| Formula | Symmetry | Theory | Result |
|---|---|---|---|
| lithium manganese gallium oxide (Li2Mn3GaO8) | C2/m | r2SCAN+U | mean atomic volume 10.0 Å^3/atom |
| Y3CrPt12 | P4/mmm | r²SCAN | magnetization M 0.00 μB/atom |
| Zr2BiAs | R3m | r²SCAN | average Bader volume per Zr atom 16.1 Å3; average Bader volume per Bi atom 33.8 Å3; average Bader volume per As atom 26.5 Å3 |
| V2RhPt intermetallic | P4/mmm | r²SCAN | ħω_p 5.65 eV; rms band velocity at the Fermi level 4.69 ×10⁵ m/s; ρ0λ product 8.37 ×10⁻¹⁶ Ω m²; lowest Drude plasma frequency 5.16 eV; highest plasma frequency ωp in any direction 6.53 eV; ρλ product along the best axis 6.45 ×10⁻¹⁶ Ω m² |